* CuNiPt6 (I4/mmm): MACE-MPA-0 (machine-learned potential) lowest optical phonon frequency at Γ (imaginary shown as negative) 71.35 cm⁻¹
* SrAlBi2 (P4/mmm): DFT (LDA) calculated band-gap energy 0.0 eV
* ordered TaW4.5Mo0.5 (P-3m1), under biaxial strain of -0.8% in the (11-20) plane: DFT (r2SCAN) strain perpendicular to the (11-20) plane 0.708 %
* Au3In2 (P-3m1), under biaxial strain of +1.6% in the (10-10) plane: hybrid DFT (HSE06) V/N 21 Å³/atom